Relaxed structures from a DFT study of the reaction O-Mn(C5H5)* + H2O + H2O → O-Mn(OH)* + CpH + H2O (co-reactant's ligand exchange; following O-H* + MnCp2 → O-Mn(C5H5)* + CpH; the grafted Mn is bonded to one O and one OH of the surface) on α-cristobalite SiO2(101) with 4.9 single silanols per nm²

They can include metastable forms and reference structures, such as a clean host or a free molecule. Learned potentials proposed many of the starting structures, and made any amorphous part.

A slab (C5H20MnO64Si32, net moment 3 μB), relaxed in r2SCAN+rVV10 with the first 40 atoms held:
122
Lattice="12.8567 0 0 -2.0524 12.6918 0 0 0 27.5" pbc="T T F"
H 7.08 2.814 6
H 3.353 5.987 6
H -0.375 9.16 6
H 8.755 12.333 6
H 1.73 0.184 6.474
H 10.859 3.357 6.474
H 7.132 6.53 6.474
H 3.405 9.703 6.474
O 5.86 1.102 7.332
O 2.133 4.275 7.332
O 11.262 7.448 7.332
O 7.535 10.621 7.332
Si 6.589 2.542 7.355
Si 2.862 5.715 7.355
Si -0.866 8.888 7.355
Si 8.264 12.061 7.355
Si 2.254 0.295 7.843
O 9.267 0.518 7.773
Si 11.383 3.467 7.843
O 5.539 3.691 7.773
Si 7.656 6.64 7.843
O 1.812 6.864 7.773
Si 3.929 9.813 7.843
O 10.941 10.037 7.773
O 0 2.816 7.898
O 9.129 5.989 7.898
O 5.402 9.162 7.898
O 1.675 12.335 7.898
Si 5.232 0.017 8.345
O 2.383 1.84 8.29
Si 1.505 3.19 8.345
O 11.512 5.013 8.29
Si 10.634 6.363 8.345
O 7.785 8.186 8.29
Si 6.907 9.536 8.345
O 4.058 11.358 8.29
O 7.806 2.577 8.414
O 4.078 5.75 8.414
O 0.351 8.923 8.414
O 9.481 12.096 8.414
Si 9.105 1.718 8.855
O 10.407 2.675 8.865
Si 5.378 4.894 8.855
O 6.681 5.848 8.863
Si 1.65 8.065 8.854
O 2.955 9.018 8.862
Si 10.781 11.236 8.855
O -0.777 12.196 8.862
O 5.235 0.672 9.817
O 1.519 3.825 9.827
O 10.647 7 9.826
O 6.939 10.186 9.819
O 1.456 7.487 10.349
O 10.591 10.654 10.349
O 8.917 1.146 10.36
O 5.194 4.348 10.365
O 5.467 8.513 11.208
Si 6.256 9.926 11.247
O 1.712 11.711 11.225
Si 4.536 0.432 11.25
O 0.035 2.189 11.253
Si 0.835 3.599 11.266
O 9.188 5.344 11.252
Si 9.971 6.765 11.265
O 3.551 1.662 11.595
O -0.171 4.822 11.586
O 8.95 7.974 11.593
O 5.22 11.128 11.569
Si 9.379 1.355 11.9
Si 5.643 4.561 11.908
Si 1.914 7.735 11.885
Si 11.074 10.869 11.884
O 3.387 7.117 12.141
O -0.319 10.264 12.14
O 10.847 0.759 12.177
O 7.113 3.956 12.177
O 2.046 9.295 12.236
O -1.688 12.442 12.238
O 9.465 2.917 12.286
O 5.756 6.125 12.306
O 5.735 0.472 12.353
Si 12.404 1.129 12.387
O 1.984 3.617 12.405
Si 8.665 4.315 12.398
O 11.126 6.793 12.398
Si 4.927 7.507 12.369
O 7.401 9.961 12.387
Si 1.228 10.689 12.421
Si -0.399 5.939 12.739
Si 8.731 9.101 12.739
Si 4.982 12.277 12.67
O 8.32 0.54 12.836
Si 3.316 2.768 12.759
O 4.583 3.774 12.841
O 0.864 6.942 12.832
O 10 10.095 12.826
O 5.154 8.269 13.803
O 1.514 11.371 13.817
O -0.197 1.79 13.855
O 8.917 4.998 13.857
H 4.821 10.547 14.126
O 4.58 11.488 14.086
H 0.717 1.745 14.171
O 2.978 2.061 14.18
H 9.831 4.971 14.172
O -0.747 5.209 14.155
H 6.054 8.209 14.154
O 8.371 8.383 14.157
H -0.332 4.358 14.332
H 8.75 7.513 14.323
H 3.534 1.316 14.479
Mn 2.783 11.782 15.111
H 4.014 1.485 16.605
H 0.413 11.945 16.575
C 4.35 0.463 16.683
C 1.478 11.977 16.751
C 5.681 0.018 16.9
H 6.568 0.633 16.862
C 2.291 10.851 17.104
H 1.955 9.833 17.22
C 3.611 11.303 17.168
H 4.483 10.688 17.335

A slab (C5H20MnO64Si32, net moment 5 μB), relaxed in r2SCAN+rVV10 with the first 40 atoms held:
122
Lattice="12.8567 0 0 -2.0524 12.6918 0 0 0 27.5" pbc="T T F"
H 7.08 2.814 6
H 3.353 5.987 6
H -0.375 9.16 6
H 8.755 12.333 6
H 1.73 0.184 6.474
H 10.859 3.357 6.474
H 7.132 6.53 6.474
H 3.405 9.703 6.474
O 5.86 1.102 7.332
O 2.133 4.275 7.332
O 11.262 7.448 7.332
O 7.535 10.621 7.332
Si 6.589 2.542 7.355
Si 2.862 5.715 7.355
Si -0.866 8.888 7.355
Si 8.264 12.061 7.355
Si 2.254 0.295 7.843
O 9.267 0.518 7.773
Si 11.383 3.467 7.843
O 5.539 3.691 7.773
Si 7.656 6.64 7.843
O 1.812 6.864 7.773
Si 3.929 9.813 7.843
O 10.941 10.037 7.773
O 0 2.816 7.898
O 9.129 5.989 7.898
O 5.402 9.162 7.898
O 1.675 12.335 7.898
Si 5.232 0.017 8.345
O 2.383 1.84 8.29
Si 1.505 3.19 8.345
O 11.512 5.013 8.29
Si 10.634 6.363 8.345
O 7.785 8.186 8.29
Si 6.907 9.536 8.345
O 4.058 11.358 8.29
O 7.806 2.577 8.414
O 4.078 5.75 8.414
O 0.351 8.923 8.414
O 9.481 12.096 8.414
Si 9.106 1.72 8.85
O 10.407 2.676 8.864
Si 5.377 4.891 8.857
O 6.68 5.846 8.864
Si 1.651 8.068 8.86
O 2.957 9.017 8.861
Si 10.778 11.237 8.852
O -0.776 12.192 8.863
O 5.276 0.652 9.824
O 1.52 3.824 9.828
O 10.645 6.999 9.826
O 6.937 10.166 9.826
O 10.552 10.668 10.345
O 8.916 1.146 10.35
O 5.18 4.329 10.362
O 1.459 7.541 10.377
Si 4.558 0.384 11.24
O 0.034 2.18 11.243
O 9.162 5.351 11.241
O 5.467 8.5 11.241
O 1.725 11.665 11.178
Si 0.843 3.585 11.268
Si 9.961 6.762 11.262
Si 6.25 9.917 11.256
O 3.55 1.609 11.539
O -0.154 4.81 11.6
O 8.949 7.977 11.593
O 5.228 11.132 11.562
Si 9.374 1.365 11.887
Si 5.621 4.521 11.911
Si 1.897 7.764 11.926
Si 11.044 10.872 11.876
O -0.347 10.254 12.082
O 10.839 0.759 12.163
O 7.102 3.937 12.169
O 3.369 7.153 12.183
O 9.473 2.93 12.266
O 5.71 6.084 12.311
O -1.698 12.441 12.252
O 5.71 0.403 12.391
Si 12.391 1.13 12.382
O 1.999 3.572 12.4
Si 8.651 4.314 12.386
O 11.115 6.772 12.396
Si 4.924 7.49 12.399
O 2.004 9.315 12.355
O 7.393 9.956 12.401
Si 1.176 10.718 12.403
Si 3.317 2.686 12.728
Si -0.407 5.928 12.748
Si 8.723 9.096 12.745
Si 4.999 12.258 12.694
O 8.308 0.569 12.817
O 4.577 3.699 12.838
O 0.844 6.944 12.847
O 9.988 10.096 12.832
O -0.226 1.807 13.846
O 8.897 4.998 13.845
O 5.19 8.208 13.844
O 1.375 11.519 13.764
H 3.132 0.906 14.053
O 3.006 1.87 14.104
O 4.707 11.485 14.125
H 0.68 1.757 14.181
H 9.807 4.96 14.171
O -0.756 5.195 14.161
H 6.096 8.132 14.175
O 8.369 8.368 14.16
H 5.138 10.626 14.235
H -0.373 4.326 14.32
H 8.761 7.504 14.328
Mn 2.645 11.448 15.208
H 6.573 0.279 16.978
H 4.048 1.202 16.977
C 4.344 0.17 17.09
C 3.626 12.376 17.085
C 3.578 10.966 17.245
H 4.428 10.302 17.313
H 0.344 11.8 17.299
C 1.422 11.759 17.273
C 2.21 10.587 17.355
H 1.843 9.582 17.5

A slab (C5H20MnO64Si32, net moment 5 μB), relaxed in r2SCAN+rVV10 with the first 40 atoms held:
122
Lattice="12.8567 0 0 -2.0524 12.6918 0 0 0 27.5" pbc="T T F"
H 7.08 2.814 6
H 3.353 5.987 6
H -0.375 9.16 6
H 8.755 12.333 6
H 1.73 0.184 6.474
H 10.859 3.357 6.474
H 7.132 6.53 6.474
H 3.405 9.703 6.474
O 5.86 1.102 7.332
O 2.133 4.275 7.332
O 11.262 7.448 7.332
O 7.535 10.621 7.332
Si 6.589 2.542 7.355
Si 2.862 5.715 7.355
Si -0.866 8.888 7.355
Si 8.264 12.061 7.355
Si 2.254 0.294 7.843
O 9.266 0.518 7.774
Si 11.383 3.467 7.843
O 5.539 3.691 7.774
Si 7.656 6.64 7.843
O 1.812 6.864 7.774
Si 3.929 9.813 7.843
O 10.942 10.037 7.774
O 0 2.816 7.898
O 9.129 5.989 7.898
O 5.402 9.162 7.898
O 1.675 12.335 7.898
Si 5.232 0.017 8.345
O 2.383 1.84 8.29
Si 1.505 3.19 8.345
O 11.512 5.013 8.29
Si 10.634 6.363 8.345
O 7.785 8.186 8.29
Si 6.907 9.536 8.345
O 4.058 11.358 8.29
O 7.806 2.577 8.414
O 4.078 5.75 8.414
O 0.351 8.923 8.414
O 9.48 12.096 8.414
Si 9.106 1.721 8.849
O 10.407 2.677 8.864
Si 5.376 4.889 8.855
O 6.678 5.847 8.864
Si 1.651 8.068 8.86
O 2.957 9.018 8.862
Si 10.778 11.238 8.852
O -0.776 12.193 8.864
O 5.282 0.661 9.818
O 1.524 3.826 9.828
O 10.65 7.005 9.824
O 6.909 10.168 9.832
O 8.925 1.146 10.349
O 5.182 4.296 10.346
O 10.554 10.666 10.345
O 1.468 7.531 10.375
Si 4.556 0.396 11.229
O 0.041 2.189 11.248
O 9.154 5.369 11.233
O 1.726 11.675 11.162
Si 0.853 3.592 11.272
Si 9.964 6.772 11.26
O 5.46 8.521 11.282
Si 6.245 9.936 11.279
O 3.542 1.616 11.522
O -0.141 4.82 11.606
O 8.959 7.993 11.589
O 5.236 11.154 11.621
Si 9.395 1.385 11.88
Si 5.632 4.5 11.889
Si 1.91 7.76 11.922
Si 11.054 10.876 11.872
O -0.336 10.256 12.075
O 10.852 0.764 12.166
O 9.506 2.952 12.24
O 7.114 3.917 12.15
O 5.725 6.069 12.249
O 3.375 7.138 12.196
O -1.683 12.445 12.241
O 2.022 9.317 12.328
O 5.705 0.427 12.38
Si 12.406 1.133 12.383
O 2.008 3.576 12.407
Si 8.657 4.319 12.372
O 11.116 6.775 12.395
Si 4.935 7.466 12.407
O 7.41 9.975 12.404
Si 1.189 10.719 12.383
Si 3.324 2.683 12.724
Si 8.735 9.108 12.744
Si 5.002 12.318 12.716
O 8.322 0.615 12.822
O 4.59 3.69 12.829
Si -0.401 5.939 12.75
O 0.847 6.96 12.849
O 10.004 10.103 12.837
O 8.893 4.997 13.836
O 1.424 11.5 13.753
O -0.206 1.796 13.852
O 5.208 8.095 13.883
H 3.201 0.901 14.058
O 3.017 1.857 14.092
H 0.703 1.746 14.18
H 9.8 4.955 14.169
O -0.751 5.214 14.168
H 6.132 8.096 14.169
O 8.381 8.379 14.159
O 4.703 11.644 14.197
H -0.341 4.362 14.349
H 8.771 7.515 14.328
H 5.402 11.1 14.578
Mn 2.689 10.941 15.105
H 2.937 7.926 15.613
C 2.844 8.84 16.181
H 4.971 9.457 16.439
H 0.646 9.041 16.476
C 1.642 9.421 16.65
C 3.923 9.663 16.602
C 1.967 10.616 17.336
C 3.381 10.768 17.31
H 1.268 11.291 17.805
H 3.942 11.562 17.781

A slab (C5H20MnO64Si32, net moment 5 μB), relaxed in r2SCAN+rVV10 with the first 40 atoms held:
122
Lattice="12.8567 0 0 -2.0524 12.6918 0 0 0 27.5" pbc="T T F"
H 7.08 2.814 6
H 3.353 5.987 6
H -0.375 9.16 6
H 8.755 12.333 6
H 1.73 0.184 6.474
H 10.859 3.357 6.474
H 7.132 6.53 6.474
H 3.405 9.703 6.474
O 5.86 1.102 7.332
O 2.133 4.275 7.332
O 11.262 7.448 7.332
O 7.535 10.621 7.332
Si 6.589 2.542 7.355
Si 2.862 5.715 7.355
Si -0.866 8.888 7.355
Si 8.264 12.061 7.355
Si 2.254 0.294 7.843
O 9.266 0.518 7.774
Si 11.383 3.467 7.843
O 5.539 3.691 7.774
Si 7.656 6.64 7.843
O 1.812 6.864 7.774
Si 3.929 9.813 7.843
O 10.942 10.037 7.774
O 0 2.816 7.898
O 9.129 5.989 7.898
O 5.402 9.162 7.898
O 1.675 12.335 7.898
Si 5.232 0.017 8.345
O 2.383 1.84 8.29
Si 1.505 3.19 8.345
O 11.512 5.013 8.29
Si 10.634 6.363 8.345
O 7.785 8.186 8.29
Si 6.907 9.536 8.345
O 4.058 11.358 8.29
O 7.806 2.577 8.414
O 4.078 5.75 8.414
O 0.351 8.923 8.414
O 9.48 12.096 8.414
Si 9.106 1.721 8.849
O 10.407 2.676 8.864
Si 5.376 4.889 8.855
O 6.678 5.847 8.864
Si 1.651 8.068 8.861
O 2.957 9.018 8.862
Si 10.778 11.238 8.852
O -0.776 12.192 8.864
O 5.283 0.662 9.817
O 1.523 3.825 9.829
O 10.65 7.004 9.825
O 6.911 10.169 9.831
O 8.924 1.146 10.35
O 5.181 4.296 10.346
O 10.55 10.666 10.344
O 1.471 7.535 10.377
Si 4.555 0.397 11.227
O 0.037 2.191 11.25
O 9.156 5.366 11.235
O 1.722 11.677 11.157
Si 0.852 3.592 11.273
Si 9.964 6.771 11.26
O 5.46 8.519 11.277
Si 6.245 9.935 11.277
O 3.542 1.618 11.52
O -0.139 4.822 11.607
O 8.958 7.991 11.589
O 5.234 11.151 11.617
Si 9.391 1.381 11.881
Si 5.63 4.5 11.889
Si 1.911 7.766 11.925
Si 11.051 10.876 11.87
O -0.34 10.256 12.071
O 10.849 0.762 12.167
O 9.502 2.949 12.244
O 7.113 3.918 12.151
O 5.723 6.069 12.248
O 3.375 7.146 12.204
O -1.686 12.445 12.239
O 2.021 9.323 12.332
O 5.702 0.424 12.38
Si 12.403 1.133 12.384
O 2.006 3.574 12.408
Si 8.656 4.318 12.373
O 11.116 6.776 12.395
Si 4.938 7.468 12.407
O 7.408 9.973 12.403
Si 1.184 10.724 12.379
Si 3.324 2.682 12.724
Si 8.733 9.107 12.743
Si 4.998 12.312 12.715
O 8.318 0.609 12.822
O 4.588 3.691 12.83
Si -0.4 5.941 12.751
O 10.001 10.102 12.837
O 0.846 6.964 12.851
O 1.415 11.509 13.748
O 8.891 4.997 13.837
O -0.209 1.794 13.853
O 5.222 8.101 13.878
H 3.201 0.897 14.055
O 3.018 1.853 14.091
H 0.7 1.743 14.18
H 9.798 4.954 14.17
O -0.749 5.217 14.168
H 6.148 8.095 14.161
O 8.379 8.378 14.158
O 4.697 11.626 14.191
H 8.771 7.514 14.327
H -0.338 4.366 14.35
H 5.385 11.057 14.553
Mn 2.672 10.918 15.092
H 3.012 7.894 15.534
C 2.863 8.79 16.118
H 0.65 8.899 16.338
H 4.954 9.482 16.469
C 1.623 9.313 16.557
C 3.893 9.643 16.596
C 1.876 10.502 17.281
C 3.283 10.711 17.308
H 1.134 11.138 17.739
H 3.797 11.512 17.819

A slab (H16MnO65Si32, net moment 5 μB), relaxed in r2SCAN+rVV10 with the first 40 atoms held:
114
Lattice="12.8567 0 0 -2.0524 12.6918 0 0 0 27.5" pbc="T T F"
H 7.08 2.814 6
H 3.353 5.987 6
H -0.375 9.16 6
H 8.755 12.333 6
H 1.73 0.184 6.474
H 10.859 3.357 6.474
H 7.132 6.53 6.474
H 3.405 9.703 6.474
O 5.86 1.102 7.332
O 2.133 4.275 7.332
O 11.262 7.448 7.332
O 7.535 10.621 7.332
Si 6.589 2.542 7.355
Si 2.862 5.715 7.355
Si -0.866 8.888 7.355
Si 8.264 12.061 7.355
Si 2.254 0.295 7.843
O 9.267 0.518 7.773
Si 11.383 3.467 7.843
O 5.539 3.691 7.773
Si 7.656 6.64 7.843
O 1.812 6.864 7.773
Si 3.929 9.813 7.843
O 10.941 10.037 7.773
O 0 2.816 7.898
O 9.129 5.989 7.898
O 5.402 9.162 7.898
O 1.675 12.335 7.898
Si 5.232 0.017 8.345
O 2.383 1.84 8.29
Si 1.505 3.19 8.345
O 11.512 5.013 8.29
Si 10.634 6.363 8.345
O 7.785 8.186 8.29
Si 6.907 9.536 8.345
O 4.058 11.358 8.29
O 7.806 2.577 8.414
O 4.078 5.75 8.414
O 0.351 8.923 8.414
O 9.481 12.096 8.414
Si 9.104 1.719 8.849
O 10.409 2.672 8.866
Si 5.379 4.894 8.854
O 6.682 5.848 8.863
Si 1.65 8.067 8.856
O 2.955 9.018 8.861
Si 10.778 11.235 8.853
O -0.779 12.196 8.863
O 5.262 0.647 9.831
O 1.511 3.801 9.841
O 10.658 7.007 9.822
O 6.938 10.187 9.817
O 8.895 1.145 10.344
O 10.564 10.652 10.342
O 5.199 4.339 10.362
O 1.46 7.504 10.358
O 9.241 5.315 11.233
O 5.48 8.507 11.209
Si 6.26 9.925 11.25
O 1.699 11.699 11.23
Si 4.555 0.4 11.258
O 0.058 2.182 11.333
Si 0.861 3.59 11.297
Si 9.99 6.752 11.261
O 3.585 1.655 11.58
O -0.135 4.814 11.628
O 8.947 7.938 11.597
O 5.23 11.128 11.578
Si 9.371 1.336 11.878
Si 5.683 4.553 11.894
Si 1.933 7.751 11.892
Si 11.064 10.829 11.875
O 10.832 0.689 12.104
O 7.156 3.946 12.135
O 3.402 7.118 12.129
O -0.328 10.217 12.082
O 9.512 2.894 12.276
O 5.778 6.115 12.29
O 2.053 9.306 12.271
O -1.702 12.4 12.264
O 5.712 0.402 12.413
Si 12.373 1.077 12.379
O 2.029 3.595 12.419
Si 8.708 4.292 12.38
O 11.146 6.791 12.392
Si 4.945 7.497 12.367
O 7.413 9.945 12.382
Si 1.196 10.685 12.43
Si 3.38 2.762 12.743
Si 8.726 9.068 12.74
Si 5.008 12.24 12.727
O 8.313 0.558 12.824
O 4.643 3.754 12.843
Si -0.376 5.957 12.756
O 0.89 6.951 12.842
O 10.004 10.053 12.827
O 8.944 4.983 13.836
O 5.16 8.233 13.809
O 1.387 11.379 13.834
O -0.238 1.745 13.858
O 3.197 2.012 14.187
H 9.85 4.953 14.172
O -0.736 5.261 14.186
H 6.059 8.197 14.167
O 8.361 8.354 14.157
H 4.79 10.542 14.187
O 4.688 11.503 14.151
H 8.732 7.482 14.328
H 2.288 1.74 14.362
H -0.189 4.525 14.473
H 12.234 1.279 14.605
Mn 2.552 12.533 14.809
O 5.54 0.888 15.998
H 5.181 1.737 16.261

A slab (H16MnO65Si32, net moment 5 μB), relaxed in r2SCAN+rVV10 with the first 40 atoms held:
114
Lattice="12.8567 0 0 -2.0524 12.6918 0 0 0 27.5" pbc="T T F"
H 7.08 2.814 6
H 3.353 5.987 6
H -0.375 9.16 6
H 8.755 12.333 6
H 1.73 0.184 6.474
H 10.859 3.357 6.474
H 7.132 6.53 6.474
H 3.405 9.703 6.474
O 5.86 1.102 7.332
O 2.133 4.275 7.332
O 11.262 7.448 7.332
O 7.535 10.621 7.332
Si 6.589 2.542 7.355
Si 2.862 5.715 7.355
Si -0.866 8.888 7.355
Si 8.264 12.061 7.355
Si 2.254 0.295 7.843
O 9.267 0.518 7.773
Si 11.383 3.467 7.843
O 5.539 3.691 7.773
Si 7.656 6.64 7.843
O 1.812 6.864 7.773
Si 3.929 9.813 7.843
O 10.941 10.037 7.773
O 0 2.816 7.898
O 9.129 5.989 7.898
O 5.402 9.162 7.898
O 1.675 12.335 7.898
Si 5.232 0.017 8.345
O 2.383 1.84 8.29
Si 1.505 3.19 8.345
O 11.512 5.013 8.29
Si 10.634 6.363 8.345
O 7.785 8.186 8.29
Si 6.907 9.536 8.345
O 4.058 11.358 8.29
O 7.806 2.577 8.414
O 4.078 5.75 8.414
O 0.351 8.923 8.414
O 9.481 12.096 8.414
Si 9.105 1.72 8.848
O 10.409 2.673 8.865
Si 5.379 4.894 8.854
O 6.682 5.848 8.863
Si 1.65 8.068 8.857
O 2.956 9.018 8.861
Si 10.777 11.235 8.852
O -0.779 12.195 8.864
O 5.279 0.641 9.833
O 1.507 3.796 9.844
O 10.658 7.008 9.821
O 6.932 10.186 9.818
O 8.901 1.145 10.344
O 10.55 10.647 10.337
O 5.197 4.338 10.361
O 1.459 7.513 10.361
O 9.231 5.319 11.227
O 5.479 8.507 11.215
O 1.696 11.69 11.204
Si 4.558 0.387 11.251
O 0.043 2.184 11.335
Si 0.855 3.586 11.301
Si 9.985 6.753 11.258
Si 6.256 9.926 11.253
O 3.592 1.648 11.557
O -0.13 4.817 11.636
O 8.944 7.94 11.593
O 5.227 11.129 11.585
Si 9.366 1.344 11.88
Si 5.677 4.549 11.896
Si 1.929 7.761 11.897
Si 11.055 10.825 11.867
O 10.824 0.692 12.125
O 7.152 3.946 12.137
O 3.396 7.126 12.135
O -0.336 10.209 12.058
O 9.512 2.903 12.271
O 5.766 6.11 12.294
O 2.047 9.315 12.283
O -1.708 12.396 12.251
O 5.693 0.376 12.43
Si 12.37 1.074 12.382
O 2.025 3.576 12.423
Si 8.703 4.297 12.377
O 11.139 6.788 12.39
Si 4.941 7.497 12.373
O 7.413 9.948 12.381
Si 1.181 10.692 12.413
Si 3.379 2.745 12.727
Si 8.723 9.068 12.739
Si 5.007 12.236 12.742
O 8.295 0.58 12.82
O 4.637 3.74 12.837
Si -0.379 5.964 12.759
O 0.884 6.961 12.844
O 10.002 10.05 12.828
O 8.941 4.991 13.831
O 5.157 8.23 13.816
O 1.344 11.415 13.804
O -0.219 1.731 13.863
O 3.184 1.95 14.152
H 9.847 4.96 14.169
O -0.741 5.277 14.193
H 6.057 8.198 14.171
O 8.359 8.35 14.155
H 4.783 10.543 14.193
O 4.763 11.51 14.18
H 8.721 7.472 14.318
H 2.258 1.773 14.358
H -0.163 4.581 14.518
H 12.264 1.258 14.611
Mn 2.421 12.652 14.779
O 5.4 0.965 16.011
H 6.187 0.604 16.422

A slab (H16MnO65Si32, net moment 5 μB), relaxed in r2SCAN+rVV10 with the first 40 atoms held:
114
Lattice="12.8567 0 0 -2.0524 12.6918 0 0 0 27.5" pbc="T T F"
H 7.08 2.814 6
H 3.353 5.987 6
H -0.375 9.16 6
H 8.755 12.333 6
H 1.73 0.184 6.474
H 10.859 3.357 6.474
H 7.132 6.53 6.474
H 3.405 9.703 6.474
O 5.86 1.102 7.332
O 2.133 4.275 7.332
O 11.262 7.448 7.332
O 7.535 10.621 7.332
Si 6.589 2.542 7.355
Si 2.862 5.715 7.355
Si -0.866 8.888 7.355
Si 8.264 12.061 7.355
Si 2.254 0.294 7.843
O 9.266 0.518 7.774
Si 11.383 3.467 7.843
O 5.539 3.691 7.774
Si 7.656 6.64 7.843
O 1.812 6.864 7.774
Si 3.929 9.813 7.843
O 10.942 10.037 7.774
O 0 2.816 7.898
O 9.129 5.989 7.898
O 5.402 9.162 7.898
O 1.675 12.335 7.898
Si 5.232 0.017 8.345
O 2.383 1.84 8.29
Si 1.505 3.19 8.345
O 11.512 5.013 8.29
Si 10.634 6.363 8.345
O 7.785 8.186 8.29
Si 6.907 9.536 8.345
O 4.058 11.358 8.29
O 7.806 2.577 8.414
O 4.078 5.75 8.414
O 0.351 8.923 8.414
O 9.48 12.096 8.414
Si 9.108 1.72 8.85
O 10.407 2.677 8.865
Si 5.379 4.895 8.853
O 6.681 5.85 8.862
Si 1.649 8.063 8.852
O 2.952 9.02 8.862
Si 10.778 11.236 8.854
O -0.776 12.192 8.863
O 5.233 0.637 9.845
O 1.519 3.825 9.826
O 10.654 7.011 9.82
O 6.935 10.19 9.818
O 1.462 7.452 10.334
O 10.559 10.656 10.344
O 8.928 1.144 10.351
O 5.206 4.338 10.359
O 9.194 5.357 11.236
O 5.446 8.534 11.203
Si 6.255 9.932 11.248
Si 4.526 0.423 11.281
O 0.061 2.168 11.255
Si 0.846 3.586 11.268
Si 9.981 6.773 11.26
O 1.67 11.72 11.281
O -0.175 4.797 11.592
O 8.958 7.978 11.591
O 5.236 11.146 11.585
O 3.586 1.676 11.653
Si 9.406 1.374 11.881
Si 5.673 4.574 11.892
Si 1.926 7.702 11.867
Si 11.058 10.849 11.876
O 3.401 7.094 12.131
O -0.347 10.199 12.085
O 10.862 0.753 12.163
O 7.137 3.951 12.162
O 2.044 9.27 12.185
O -1.673 12.418 12.242
O 9.509 2.937 12.252
O 5.802 6.144 12.258
O 5.698 0.394 12.438
Si 12.423 1.11 12.388
O 1.998 3.617 12.398
Si 8.688 4.321 12.381
O 11.137 6.789 12.39
Si 4.938 7.503 12.357
O 7.396 9.952 12.391
Si 1.185 10.629 12.415
Si -0.395 5.926 12.736
Si 8.725 9.094 12.744
Si 5.029 12.278 12.704
O 8.319 0.603 12.816
Si 3.345 2.813 12.802
O 4.61 3.824 12.843
O 0.879 6.916 12.822
O 9.987 10.094 12.834
O 8.938 4.994 13.844
O 5.164 8.236 13.803
O -0.195 1.768 13.857
O 1.422 11.203 13.869
H 0.701 1.706 14.214
O 3.058 2.162 14.244
H 9.853 4.966 14.161
O -0.755 5.212 14.157
H 6.065 8.174 14.153
O 8.361 8.368 14.156
H 4.901 10.617 14.234
O 4.72 11.566 14.168
H 8.756 7.508 14.333
H -0.307 4.388 14.371
Mn 2.624 12.358 14.727
H 3.811 2.012 14.898
O 4.93 1.246 15.719
H 5.763 1.639 15.979
